Calculated properties

monoclinic Ca2Au2Ga (space group C2/m) by r2SCAN => visible light transmission (VLT) through a 10 nm film 36 %, spectral extent of optical hyperbolicity 0.00 eV, avg. Im ε_inter for λ from 800 to 2500 nm 40
V2OF5 (space group P1) by r²SCAN+U => elastic constant C44 62.0 GPa, elastic constant C55 59.6 GPa, elastic constant C66 55.0 GPa, elastic constant C14 29.2 GPa, elastic constant C15 -0.6 GPa, elastic constant C16 0.5 GPa
hexagonal Y3Mg3Ag2 (space group P-62m) by r2SCAN => CIELAB lightness 82, colour parameter a* -2, color parameter b* 9, C* (CIELAB color) 9
tetragonal SrCr2PaO8 (space group I-4m2) by r²SCAN+U shifted to the HSE06 gap => refractive index at 589 nm (E ⊥ c) 2.19, refractive index n in the crystallographic c direction at λ = 589 nm 2.35
monoclinic Mo2Zn2Al7 (space group C2/m) by r2SCAN => Drude plasma energy ħΩ_p 3.27 eV, √⟨v_F²⟩ 4.07 ×10⁵ m/s, electrical resistivity times electron MFP 21.7 ×10⁻¹⁶ Ω m², lowest plasma frequency ω_p 2.39 eV, maximum plasma frequency 4.02 eV, best-axis ρλ 15.3 ×10⁻¹⁶ Ω m²
ZrMnAl (space group Amm2) by r2SCAN => shear modulus μ 83.0 GPa, modulus of elasticity in tension 194 GPa, ν 0.17, density 5.55 g/cm3, bulk modulus B 97.6 GPa, A_U 0.02
Ba6AuZn2 (space group C2/m) by r2SCAN => net magnetization 0.02 μ_B/atom
tetragonal CsRu2As2 (space group I4/mmm) by r2SCAN => C_abs/V of a small sphere in water (400–700 nm) 14 μm²/μm³, C_abs/V of a small sphere in water (700–1350 nm) 6.3 μm²/μm³